DFT results

According to transition-state theory with Eckart tunneling on r2SCAN-D4//ωB97X-D3(BJ), the gas-phase reaction Si(CH3)3(N(CH3)2) + HOSiH2OSiH2OH → Si(CH3)3(OSiH2OSiH2OH) + HN(CH3)2 (second reactant: a molecular model of a pair of neighbouring silanols; surface modeled: silica) (remark: not checked against measurements; a proton relay through the neighboring OH wasn't searched, and can be far lower; part of the path wasn't followed, so the barrier may be higher) has a decadic logarithm of the reaction rate constant in cm³ per molecule per second at 100 °C in the high-pressure limit of -20.6, a decadic logarithm of the reaction rate constant in cm³ per molecule per second at 200 °C in the high-pressure limit of -20.0, a decadic logarithm of the reaction rate constant in cm³ per molecule per second at 300 °C in the high-pressure limit of -19.6 and a decadic logarithm of the reaction rate constant in cm³ per molecule per second at 400 °C in the high-pressure limit of -19.3.
At the transition-state theory with Eckart tunneling on PW6B95-D3(BJ)//ωB97X-D3(BJ) level, the gas-phase reaction H2O + Si(NH2)4 → NH3 + Si(OH)(NH2)3 (second reactant: a molecular model of an amino group; surface modeled: silicon nitride) (remark: not checked against measurements) shows a decadic logarithm of the reaction rate constant in cm³ per molecule per second at 100 °C in the high-pressure limit of -23.8, a decadic logarithm of the reaction rate constant in cm³ per molecule per second at 200 °C in the high-pressure limit of -21.6, a decadic logarithm of the reaction rate constant in cm³ per molecule per second at 300 °C in the high-pressure limit of -20.1 and a decadic logarithm of the reaction rate constant in cm³ per molecule per second at 400 °C in the high-pressure limit of -19.1.
At the transition-state theory with Eckart tunneling on r2SCAN-D4//ωB97X-D3(BJ) level, the gas-phase oxidative addition MoCl4 + NH3 → MoH(NH2)Cl4 (remark: the same calculation in ωB97M-V missed its lab check on rates; needs a change of spin, so may be far slower; may be far slower at low pressure) shows a log₁₀ k$_{∞}$ at 100 °C (singlet PES, k$_{∞}$ in cm³ molec⁻¹ s⁻¹) of -33.7, a log₁₀ k$_{∞}$ at 200 °C (singlet PES, k$_{∞}$ in cm³ molec⁻¹ s⁻¹) of -29.5, a log₁₀ k$_{∞}$ at 300 °C (singlet PES, k$_{∞}$ in cm³ molec⁻¹ s⁻¹) of -26.7 and a log₁₀ k$_{∞}$ at 400 °C (singlet PES, k$_{∞}$ in cm³ molec⁻¹ s⁻¹) of -24.7.
At the transition-state theory with Eckart tunneling on CCSD(T)//ωB97X-D3(BJ) level, the exchange reaction WF$_{6}$(g) + SiH$_{2}$Cl$_{2}$(g) → WClF$_{5}$(g) + SiH$_{2}$ClF(g) (remark: not checked against measurements; its basis overbinds saddles with such heavy atoms, so the barrier is probably too low) shows a decadic logarithm of the reaction rate constant in cm³ per molecule per second at 100 °C in the high-pressure limit of -32.1, a decadic logarithm of the reaction rate constant in cm³ per molecule per second at 200 °C in the high-pressure limit of -28.4, a decadic logarithm of the reaction rate constant in cm³ per molecule per second at 300 °C in the high-pressure limit of -26.0 and a decadic logarithm of the reaction rate constant in cm³ per molecule per second at 400 °C in the high-pressure limit of -24.3.
According to transition-state theory with Eckart tunneling on r2SCAN-D4//ωB97X-D3(BJ), the gas-phase reaction HfCpCl3 + HOSiH2OSiH2OH → Hf(OSiH2OSiH2OH)Cl3 + CpH (second reactant: a molecular model of a pair of neighbouring silanols; surface modeled: silica) (remark: not checked against measurements; a proton relay through the neighboring OH wasn't searched, and can be far lower; another of the model's groups binds in the highest saddle, which may lie too low) has a decadic logarithm of the reaction rate constant in cm³ per molecule per second at 100 °C in the high-pressure limit of -17.7, a decadic logarithm of the reaction rate constant in cm³ per molecule per second at 200 °C in the high-pressure limit of -17.6, a decadic logarithm of the reaction rate constant in cm³ per molecule per second at 300 °C in the high-pressure limit of -17.5 and a decadic logarithm of the reaction rate constant in cm³ per molecule per second at 400 °C in the high-pressure limit of -17.4.
According to transition-state theory with Eckart tunneling on CCSD(T)//ωB97X-D3(BJ), the reaction of WOCl$_{4}$ with HCOOH to form WO(HCOO)Cl$_{3}$ and HCl in the gas phase (remark: the same calculation in ωB97M-V missed its lab check on rates; overstated, as the saddle lies below the reactants; its basis overbinds saddles with such heavy atoms, so the barrier is probably too low) has a decadic logarithm of the reaction rate constant in cm³ per molecule per second at 100 °C in the high-pressure limit of -12.7, a decadic logarithm of the reaction rate constant in cm³ per molecule per second at 200 °C in the high-pressure limit of -12.9, a decadic logarithm of the reaction rate constant in cm³ per molecule per second at 300 °C in the high-pressure limit of -13.0 and a decadic logarithm of the reaction rate constant in cm³ per molecule per second at 400 °C in the high-pressure limit of -13.1.
According to transition-state theory with Eckart tunneling on ωB97M-V//ωB97X-D3(BJ), the gas-phase reaction of Ru(CO)$_{4}$ with CH$_{3}$CH$_{2}$I giving the oxidative-addition product Ru(C$_{2}$H$_{5}$)I(CO)$_{4}$ (remark: this method missed its lab check on rates; may be far slower at low pressure; backside and radical paths weren't searched) has a decadic logarithm of the reaction rate constant in cm³ per molecule per second at 100 °C in the high-pressure limit of -24.0, a decadic logarithm of the reaction rate constant in cm³ per molecule per second at 200 °C in the high-pressure limit of -22.2, a decadic logarithm of the reaction rate constant in cm³ per molecule per second at 300 °C in the high-pressure limit of -21.0 and a decadic logarithm of the reaction rate constant in cm³ per molecule per second at 400 °C in the high-pressure limit of -20.1.
According to transition-state theory with Eckart tunneling on CCSD(T)//ωB97X-D3(BJ), the gas-phase reaction between MoOF$_{4}$ and CH$_{3}$ yielding MoOF$_{3}$ and CH$_{3}$F by abstraction (remark: not checked against measurements; its basis overbinds saddles with such heavy atoms, so the barrier is probably too low) has a decadic logarithm of the reaction rate constant in cm³ per molecule per second at 100 °C in the high-pressure limit of -22.0, a decadic logarithm of the reaction rate constant in cm³ per molecule per second at 200 °C in the high-pressure limit of -19.9, a decadic logarithm of the reaction rate constant in cm³ per molecule per second at 300 °C in the high-pressure limit of -18.5 and a decadic logarithm of the reaction rate constant in cm³ per molecule per second at 400 °C in the high-pressure limit of -17.5.
According to transition-state theory with Eckart tunneling on PBE0-D3(BJ)//ωB97X-D3(BJ), the gas-phase formation of Ti(CH3O)I3 and HI from TiI4 and CH3OH by protonolysis (remark: the same calculation in ωB97M-V missed its lab check on rates) has a decadic logarithm of the reaction rate constant in cm³ per molecule per second at 100 °C in the high-pressure limit of -15.5, a decadic logarithm of the reaction rate constant in cm³ per molecule per second at 200 °C in the high-pressure limit of -15.0, a decadic logarithm of the reaction rate constant in cm³ per molecule per second at 300 °C in the high-pressure limit of -14.6 and a decadic logarithm of the reaction rate constant in cm³ per molecule per second at 400 °C in the high-pressure limit of -14.3.
At the transition-state theory with Eckart tunneling on CCSD(T)//ωB97X-D3(BJ) level, the gas-phase reaction CuCl + CH$_{3}$ → Cu + CH$_{3}$Cl (remark: not checked against measurements; a large T1 diagnostic; the pair may be trapped as a complex; its basis overbinds saddles with such heavy atoms, so the barrier is probably too low) shows a decadic logarithm of the reaction rate constant in cm³ per molecule per second at 100 °C in the high-pressure limit of -21.0, a decadic logarithm of the reaction rate constant in cm³ per molecule per second at 200 °C in the high-pressure limit of -19.3, a decadic logarithm of the reaction rate constant in cm³ per molecule per second at 300 °C in the high-pressure limit of -18.1 and a decadic logarithm of the reaction rate constant in cm³ per molecule per second at 400 °C in the high-pressure limit of -17.3.
According to transition-state theory with Eckart tunneling on ωB97M-V//ωB97X-D3(BJ), the gas-phase ligand exchange WOCl4 + SiH2Cl2 → WH(O)Cl3 + SiHCl3 (remark: not checked against measurements) has a decadic logarithm of the reaction rate constant in cm³ per molecule per second at 100 °C in the high-pressure limit of -25.8, a decadic logarithm of the reaction rate constant in cm³ per molecule per second at 200 °C in the high-pressure limit of -23.6, a decadic logarithm of the reaction rate constant in cm³ per molecule per second at 300 °C in the high-pressure limit of -22.1 and a decadic logarithm of the reaction rate constant in cm³ per molecule per second at 400 °C in the high-pressure limit of -21.0.
According to transition-state theory with Eckart tunneling on PW6B95-D3(BJ)//ωB97X-D3(BJ), the reaction of SiH$_{2}$Cl$_{2}$ with HI to form SiH$_{2}$ClI and HCl in the gas phase (remark: the same calculation in ωB97M-V missed its lab check on rates) has a decadic logarithm of the reaction rate constant in cm³ per molecule per second at 100 °C in the high-pressure limit of -33.6, a decadic logarithm of the reaction rate constant in cm³ per molecule per second at 200 °C in the high-pressure limit of -29.2, a decadic logarithm of the reaction rate constant in cm³ per molecule per second at 300 °C in the high-pressure limit of -26.3 and a decadic logarithm of the reaction rate constant in cm³ per molecule per second at 400 °C in the high-pressure limit of -24.3.
At the transition-state theory with Eckart tunneling on r2SCAN-D4//ωB97X-D3(BJ) level, the addition channel of the gas-phase OsO$_{4}$ + SiH$_{4}$ reaction leading to OsO$_{2}$(SiH$_{3}$O)(OH) (remark: not checked against measurements; may be far slower at low pressure) shows a decadic logarithm of the reaction rate constant in cm³ per molecule per second at 100 °C in the high-pressure limit of -20.8, a decadic logarithm of the reaction rate constant in cm³ per molecule per second at 200 °C in the high-pressure limit of -19.0, a decadic logarithm of the reaction rate constant in cm³ per molecule per second at 300 °C in the high-pressure limit of -17.8 and a decadic logarithm of the reaction rate constant in cm³ per molecule per second at 400 °C in the high-pressure limit of -16.9.
At the transition-state theory with Eckart tunneling on PW6B95-D3(BJ)//ωB97X-D3(BJ) level, the bimolecular gas-phase abstraction step SiH3 + AlCl3 → SiH3Cl + AlCl2 shows a decadic logarithm of the reaction rate constant in cm³ per molecule per second at 100 °C in the high-pressure limit of -15.5, a decadic logarithm of the reaction rate constant in cm³ per molecule per second at 200 °C in the high-pressure limit of -15.0, a decadic logarithm of the reaction rate constant in cm³ per molecule per second at 300 °C in the high-pressure limit of -14.7 and a decadic logarithm of the reaction rate constant in cm³ per molecule per second at 400 °C in the high-pressure limit of -14.5.
According to transition-state theory with Eckart tunneling on PW6B95-D3(BJ)//ωB97X-D3(BJ), the gas-phase reaction Hf(CH3)2Cp2 + HOSiH2OSiH2OH → Hf(OSiH2OSiH2OH)(CH3)2Cp + CpH (second reactant: a molecular model of a pair of neighbouring silanols; surface modeled: silica) (remark: not checked against measurements; a proton relay through the neighboring OH wasn't searched, and can be far lower; another of the model's groups binds in the highest saddle, which may lie too low; part of the path wasn't followed, so the barrier may be higher) has a decadic logarithm of the reaction rate constant in cm³ per molecule per second at 100 °C in the high-pressure limit of -23.7, a decadic logarithm of the reaction rate constant in cm³ per molecule per second at 200 °C in the high-pressure limit of -22.4, a decadic logarithm of the reaction rate constant in cm³ per molecule per second at 300 °C in the high-pressure limit of -21.5 and a decadic logarithm of the reaction rate constant in cm³ per molecule per second at 400 °C in the high-pressure limit of -20.8.
According to transition-state theory with Eckart tunneling on ωB97M-V//ωB97X-D3(BJ), the gas-phase ligand exchange Ru(MeCp)2 + AlH3 → RuH(MeCp) + AlH2(MeCp) (remark: not checked against measurements; in ωB97M-V at 300 °C it's limited by the products' separation, so only an upper bound) has a decadic logarithm of the reaction rate constant in cm³ per molecule per second at 100 °C in the high-pressure limit of -43.6, a decadic logarithm of the reaction rate constant in cm³ per molecule per second at 200 °C in the high-pressure limit of -35.5, a decadic logarithm of the reaction rate constant in cm³ per molecule per second at 300 °C in the high-pressure limit of -30.2 and a decadic logarithm of the reaction rate constant in cm³ per molecule per second at 400 °C in the high-pressure limit of -26.5.